Calculated properties

Formula & System & Functional & Remark & q for all E$_{F}$ within the Si band gap [e] \\
\hline
a regular Si atom (as a self-trapping site) near the interface of nitrided SiO2 on Si(001) & 1.3 Å into the amorphous SiO2 from interface 1, at a site bonded to 2 N + 2 O & HISS & one site in one model; shallow levels aren't counted & 0.00 \\